crystal	symmetry	system	method	remark	result
TiSi	Pnma	(001) surface, FeB-type structure, axes b < c < a, 20.0 Å slab, relaxed in the 1×1 cell, cut between atomic planes 1.28 Å apart, with Ti outermost on both sides, for the outermost Si atom	DFT (r2SCAN)	-	z − z_bulk (z along the outward surface normal) 0.02 angstrom; in-plane displacement from the bulk position 0.10 angstrom; net Bader charge -1.33 e; shortest Si-Ti interatomic distance 2.479 angstrom
reaction Ir(EtCp)(cod)* → Ir(EtCp)* + cod* on Ir(111) precovered with 1.2 (EtCp) per nm²	-	1.61 nm² cell, cod: 1,5-cyclooctadiene	rev-vdW-DF2	this method missed its lab check on clean surfaces' barriers; a lower path, on which other bonds change too, may exist; DFT didn't follow the whole path	barrier height from the adsorbed reactant to the transition state 2.15 eV; transition-state energy referenced to the vapour-phase reactant 0.82 eV
cyclo[CH(SiCl₃)CHCHCHCH]* dissociating to (Cp)* + SiCl₃* on the silicon/titanium-terminated C54-TiSi₂(131) surface (axes a < b < c)	-	-	optB88-vdW//rev-vdW-DF2	not checked against measurements	energy of reaction with all species adsorbed separately -2.16 eV
a-In-Ga-O (cation ratio In:Ga = 1:2)	-	O atom (bonded to 3 Ga; 3.51 Å from the defect) at interstitial H (charge -1; as H on metal; nearest metals Ga at 1.5 Å, Ga at 2.5 Å, Ga at 3.0 Å, Ga at 3.1 Å and Ga at 3.3 Å)	HSE06 on r²SCAN geometries	such values missed their lab check; a learned potential made the glass; usually not the lowest form at this charge	¹⁷O quadrupolar coupling constant C_Q 5.77 MHz
reaction Mo((CH3)3CN)2(N(CH3)2)2* → Mo((CH3)3CN)2(CH3NCH2)(N(CH3)2)* + H* on Si-terminated tetragonal MoSi2(112) precovered with 4.8 Cl per nm²	-	surface cell area 1.65 nm²	harmonic transition-state theory on rev-vdW-DF2	this method missed its lab check on clean surfaces' barriers; the surface itself rearranges; the layer rearranges into a higher form than its reference, and a lower one may exist; any barrier to entering the layer is left out; may be too fast, as any rise to the separated fragments isn't counted	log10 of the reactive sticking coefficient at 300 °C, neglecting site blocking by the layer -13.1
non-crystalline In–Ga–Zn oxide with [In]:[Ga]:[Zn] = 2:1:2	-	In atom (bonded to 6 O; 2.86 Å from the defect) at interstitial H (charge -1; as a hydroxyl; nearest metals Zn at 2.6 Å, In at 2.6 Å, In at 2.9 Å, In at 2.9 Å and In at 3.0 Å)	LAK on r²SCAN geometries	such values missed their lab check, which had only other elements; a learned potential made the glass; it may ionize in a larger cell; metals trap two of the electrons, and in HSE06 such forms are almost never as stable as charge +1	¹¹⁵In quadrupole coupling C_Q (eQV_zz/h) -187 MHz
GeSe (amorphous)	-	reaction Ge-Ge + H2S → Ge-SH + H-Ge of one molecule with one Ge-Ge bond, for one 2.72 Å bond taken as typical, between an attacked Ge with 2 Se and 1 Ge nearest neighbours and a leaving Ge with 2 Se and 2 Ge at 114°, 115° and 127° to the bond	r²SCAN+rVV10	this method missed its lab check on reaction energies; a learned potential made the glass; other bonds change too; includes a lasting rearrangement of the glass	Δ_rE relative to the infinitely separated molecule and glass, negative if exoergic 0.57 eV
niobium silicide (NbSi₂)	P6₂22, No. 180	solute Ir atoms, chemical potentials bounded by the elemental phases or spontaneous vacancy formation, competing compounds not considered	optB86b-vdW on r²SCAN geometries	the same calculation in r2SCAN missed its lab check	Q (V_Si mechanism, equilibrium, Nb-rich, from the most stable site) 2.01 eV; equilibrium activation energy for diffusion by the Si vacancy mechanism, relative to its most stable site (Si-rich limit) 4.49 eV
the reaction Ni(cyclo[CCHCHCHCH])* → Ni* + cyclo[CCHCHCHCH]* on Ni-terminated δ-Ni2Si(100) (axes b < a < c)	-	-	harmonic transition-state theory on optB88-vdW//rev-vdW-DF2	the same calculation in rev-vdW-DF2 missed its lab check on barriers; an adsorbate's ring lies on the surface, and has nearly left its metal; the saddle has no imaginary mode on a rigid slab	log₁₀ of the forward rate constant k_f (s⁻¹) at 200 °C 5.4; log₁₀ of the forward rate constant k_f (s⁻¹) at 300 °C 6.7; log₁₀ of the forward rate constant k_f (s⁻¹) at 400 °C 7.5
α-cristobalite SiO₂(101) with a single-silanol density of 4.9 nm⁻²	-	reaction O-GaMe2* + AcOH → O-GaMe(OAc)* + CH4 (co-reactant's ligand exchange; following O-H* + GaMe3 → O-GaMe2* + CH4; the grafted Ga is bonded to one O and one OH of the surface), 1.63 nm² supercell	r²SCAN+rVV10	-	position of the slab's highest filled level on the vacuum scale following the reaction and release of any volatile product -7.38 eV; lowest unoccupied energy level of the product slab with respect to vacuum, without any gaseous by-product -1.37 eV; Δμ_⊥ per cell after the step vs. the surface before it (positive outward, any gas product removed) 0.38 e Å
reaction RuCp2(g) + chd(g) → Ru(s) + C6H6(g) + 2 CpH(g)	-	chd: 1,3-cyclohexadiene	RPBE//rev-vdW-DF2	this method missed its lab check, putting depositions too far uphill	ZPE-uncorrected reaction energy (electronic energies only) -0.23 eV
4H-SiC	-	carbon interstitial complexed with vanadium replacing silicon, 4H polytype, charge -1, on the Si site with 4 C at 1.88 to 1.89 Å and the C site with 4 Si at 1.89 Å, atom: V with 5 C at 1.63 to 2.47 Å, part of the defect	HSE06 ΔSCF on r²SCAN geometries	such values missed their lab check, which had only other elements	V 2p core-level binding-energy shift relative to vanadium (V) on the Si site at charge +1 -3.86 eV
gaseous GeH2Me	-	name: dihydrido(methyl)germanium	binary-encounter-Bethe (BEB) theory on G0W0 levels//ωB97X-D3(BJ)	not checked against measurements	total electron-impact ionization cross section at 10 eV 0.284 Å²; total electron-impact ionization cross section at 12 eV 0.649 Å²; total electron-impact ionization cross section at 15 eV 1.74 Å²; total electron-impact ionization cross section at 20 eV 3.75 Å²; total electron-impact ionization cross section at 30 eV 6.31 Å²; total electron-impact ionization cross section at 50 eV 7.91 Å²
non-crystalline In–Ga–Zn oxide with [In]:[Ga]:[Zn] = 3:1:1	-	In atom (bonded to 4 O; to 5 O without the defect; 3.49 Å from the defect) at an O vacancy holding two H (charge +2; as one H on metal and a hydroxyl; the missing O was bonded to 2 In and 1 Ga; nearest metals Ga at 1.7 Å, In at 2.3 Å, In at 2.9 Å, In at 3.3 Å and Zn at 3.4 Å)	HSE06 on r²SCAN geometries	such values missed their lab check, which had only other elements; a learned potential made the glass; includes a lasting rearrangement of the glass	¹¹⁵In quadrupole coupling C_Q (eQV_zz/h) -291 MHz
monoclinic ZrO2	P21/c	Al on Zr's site next to C on O's site, charge +2, spin 1/2, on the O site with 3 Zr at a mean 2.09 Å, about C1 symmetry, nucleus: Al with 4 O at 1.81 to 1.94 Å and 1 C at 1.94 Å, part of the defect, 1.94 Å from the atom with the most spin	DD-PBE0 on HSE06 geometries	the isotropic part lacks core polarization	²⁷Al Fermi contact coupling A_iso 102 MHz; ²⁷Al anisotropic hyperfine constant b (A∥ = a + 2b) 8.02 MHz
(010)-oriented monoclinic HfO₂ between (110)-oriented molybdenum electrodes with an additional 5.6 oxygen atoms per square nanometre	-	Hf atom (bonded to 6 O at 2.04 to 2.23 Å; 2.1 Å from the defect's centre; 3.2 Å into the monoclinic HfO2(010) from the electrode's outer plane) at an O vacancy (4.4 Å into the monoclinic HfO2(010) from the electrode's outer plane) in a stack	PBEsol ΔSCF on r²SCAN geometries	atoms' shifts narrowly missed their lab check; one small model of the interface; the shift's zero is unsure by a few tenths of an eV; the frozen core made Hf's shifts 21% too large in test molecules	Hf 4f core-level shift relative to the mean binding energy 3 to 5.5 Å from the metal in defect-free monoclinic HfO₂(010) -0.91 eV; Hf 4f core-level shift in the initial-state approximation, referenced to the average over sites 3–5.5 Å from the metal in defect-free m-HfO₂(010) -0.70 eV; total minus initial-state Hf 4f binding-energy shift, both referenced to the average 3–5.5 Å from the metal in monoclinic HfO₂(010) without the defect -0.21 eV
HfB2	P6/mmm	Si on B's site, rich limits set by the pure elements or spontaneous vacancies, ignoring other compounds	optB86b-vdW on r²SCAN geometries	not checked against measurements; may not be converged with the cell's size	Si impurity formation energy in the Hf-rich limit, referenced to bulk Si 1.18 eV; Si impurity formation energy in the B-rich limit, referenced to bulk Si 2.74 eV
a shorted capacitor of polar (Pca21) HfO2 (001) between W(110) electrodes	-	8 cation planes thick, bcc W strained to fit the film, abrupt single-domain model, polarization counted from cubic fluorite, with 1/2 H added for each outermost cation at its top interface, polarized away from the top interface, at the interface that the polarization points away from	r²SCAN+rVV10	not checked against measurements	surface density of contacts between the film's H and the electrode's W 6.4 per nm²; shortest H(film)–W(electrode) distance 1.80 angstrom; average contact length d_avg from hydrogen in the film to tungsten in the electrode 1.88 angstrom; surface density of contacts between the film's O and the electrode's W 17.8 per nm²; shortest O(film)–W(electrode) distance 2.06 angstrom; average contact length d_avg from oxygen in the film to tungsten in the electrode 2.18 angstrom
Ge–H bond of GeH₂(SiH₃)–H, a SiGe cluster model, cleaved by acid hydrolysis with H₃O⁺ in water	-	with 3 extra water molecules treated explicitly, 1 mol L⁻¹ etchant, direct pathway involving no adduct	ωB97M-V/C-PCM//B3LYP-D4	this method missed its lab check	reactant-complex free energy at 25 °C, referenced to the free reactants 48.3 kJ mol⁻¹; ΔG(separated reactants → TS) at 25 °C for Ge–H rupture accompanied by Ge–O formation and 2 H transfers 148.7 kJ mol⁻¹; G_rel of the product complex (25 °C, reference: infinitely separated reactants) 32.3 kJ mol⁻¹
a-In-Zn-O (cation ratio In:Zn = 1:2)	-	O atom (neighbours Zn at 1.92 Å (which has 4 O), Zn at 2.13 Å (5 O), In at 2.19 Å (6 O), In at 2.24 Å (5 O)), defect-free quenched configuration #4	LAK ΔSCF on r²SCAN geometries	not checked against measurements; a learned potential made the glass	O 1s chemical shift in binding energy, referenced to the average of all O sites in the defect-free film 0.06 eV
MoO₂Cl₂* → MoOCl₂* + O* on Mo(321) already carrying 5.4 × 10¹⁴ Al adatoms/cm²	-	surface cell area 1.11 nm²	harmonic transition-state theory on optB88-vdW//rev-vdW-DF2	the same calculation in rev-vdW-DF2 missed its lab check on clean surfaces' barriers; it may split as it lands; may be too fast, as any rise to the separated fragments isn't counted	log₁₀ of the forward rate constant k_f (s⁻¹) at 200 °C 8.8; log₁₀ of the forward rate constant k_f (s⁻¹) at 300 °C 9.6; log₁₀ of the forward rate constant k_f (s⁻¹) at 400 °C 10.1
F⁻-induced Ge-Ge bond breaking in GeH₂(GeH₃)-GeH₃ (a germanium cluster model) in water	-	no further explicit solvent waters, etchant at 1 M, direct pathway, no adduct	r²SCAN-D4/SMD//B3LYP-D4	this method missed its lab check; no saddle was found, so a constrained structure stands in for it; with so few waters the separated reactants lie too high, so the etchant seems too reactive	Gibbs energy of the transition state relative to the separated reactants (Ge-F forms and Ge-Ge breaks, 25 °C) 57.2 kJ/mol
P42/nmc HfO₂ containing 3.12 cation% Ca, compensating O vacancies on 1.56% and further uncompensated O vacancies on 3.12% of the O sites	-	0 GPa, Hf₃₁CaO₆₁ quasirandom supercell, single configuration	DFT (r2SCAN)	the same calculation in r2SCAN+rVV10 missed its lab check; the tetragonal cell is distorted, and is tetragonal only on average	total energy relative to the ferroelectric orthorhombic phase (Pca21) 48.6 meV per formula unit
La₂O₃ (amorphous)	-	reaction La-O + H2 → La-H + H-O of one molecule with one La-O bond, attack at La 6-fold coordinated by O, leaving O 3-fold coordinated by La at 105° and 106° to the reacting bond, one 2.39 Å bond chosen for low TS and product energies	PBE0-D3(BJ) on r²SCAN+rVV10 geometries	the same calculation in r2SCAN+rVV10 missed its lab check on reaction energies; a learned potential made the glass; other bonds change too; the search is unsure in glasses with a metal; the attacked bond doesn't fully break	Δ_rE relative to the infinitely separated molecule and glass, negative if exoergic -1.05 eV
low-density a-InGaZnO₄ model with ρ = 4.75 g·cm⁻³	-	O atom (neighbours Zn at 1.86 Å (which has 3 O), Ga at 1.93 Å (4 O), Ga at 1.98 Å (5 O); 3.73 Å from the defect) at an O vacancy (charge +2; the missing O was bonded to 2 In and 1 Zn; nearest metals In at 2.5 Å, Zn at 2.6 Å, In at 2.7 Å, Ga at 3.3 Å and Ga at 3.6 Å)	r²SCAN with half a core hole	such values missed their lab check; a learned potential made the glass; the structure isn't a minimum in HSE06; includes a lasting rearrangement of the glass	O K-edge onset energy relative to that of the same atom in the defect-free cell 0.49 eV; E_centroid(with defect) − E_centroid(without defect) for the same atom's O K-edge absorption -0.06 eV
Ge(100)-(2×1) with every dimer capped by one OH and one H, the OH groups aligned on one side of the row	-	Cl atom (in ClF, which has no bond to the surface; bonded to F) of reacted ClF3 (split into ClF (with no bond to the surface) and 2 × F (on Ge)), adsorption density 0.78 nm⁻²	HSE06 ΔSCF on r²SCAN+rVV10 geometries	other products may be lower; less sure, as electrons probably drifted into a level that the hole pulls down; a charge-transfer final state, so the main line may lie higher	Cl 2p3/2 binding energy (referenced to the vacuum level of the adsorbate-free surface, calibrated to one measured line) 204.77 eV
monoclinic HfO₂	P2₁/c, No. 14	Cuᵢ–Zr_Hf center, charge state +2, total spin 1/2, approximate point group C1	DD-PBE0 on HSE06 geometries	-	combined contribution of all copper atoms to the net spin magnetisation 0.62 electrons; combined contribution of all hafnium atoms to the net spin magnetisation -0.01 electrons; combined contribution of all oxygen atoms to the net spin magnetisation 0.39 electrons; combined contribution of all zirconium atoms to the net spin magnetisation 0.00 electrons
gallium nitride (GaN)	-	Hᵢ–As_N center, charge 0, spin 1/2, about Cs symmetry, nucleus: N with 4 Ga at 1.93 to 1.95 Å, 4.75 Å from the atom with the most spin, mean of 2 alike	r²SCAN on HSE06 geometries	this charge is never the stable one	C_Q(¹⁴N) -0.38 MHz; N↑ − N↓ in the atom's Voronoi cell 0.011 electrons
rutile SnO₂	-	Mo_Sn center, most stable configuration of each charge state	DFT (r2SCAN)	one charge would lose its carrier to a band; not checked against measurements	charge-state transition level (0/+) referenced to the VBM 2.01 eV; shift per unit pressure of the (+1/0) defect level measured from the valence band edge, E_T − E_V 16 meV/GPa; pressure coefficient of the (+1/0) transition level relative to the conduction band, as depth below the CBM 37 meV/GPa
gas-phase dissociative electron attachment e⁻ + BMe2(acac) → BMe2⁻ + acac	-	acac: acetylacetonato	B2GP-PLYP-D3(BJ)//ωB97X-D3(BJ)	not checked against measurements	thermochemical threshold at 0 K 5.69 eV
hafnon (HfSiO₄)	-	Mn_Hf center, charge 0, spin 3/2, about C2v symmetry, nucleus: O with 1 Si at 1.64 Å, 1 Mn at 2.10 Å and 1 Hf at 2.27 Å, 2.1 Å from the atom with the most spin, mean of 2 alike	PBEsol on HSE06 geometries	-	a_iso(¹⁷O) -6.73 MHz; anisotropic part b of the ¹⁷O hyperfine interaction (A∥ = a_iso + 2b) 1.89 MHz; e²qQ/h for ¹⁷O -4.50 MHz; N↑ − N↓ in the atom's Voronoi cell 0.021 electrons
borophosphosilicate glass (Si₂₈B₆P₄O₇₅, B:P:Si = 3:2:14)	-	reaction P-O + CH3OH → P-OCH3 + H-O of one molecule with one P-O bond, P–O scission at a site chosen as representative, 1.57 Å bond, target P bound to 4 O, leaving-group O shared by 1 P and 1 Si with a bridging angle of 163°	r²SCAN on r²SCAN+rVV10 geometries	not checked against measurements; the glass is a bond-switching model	energy of the pre-reaction complex relative to the gas-phase molecule and the bare glass -0.29 eV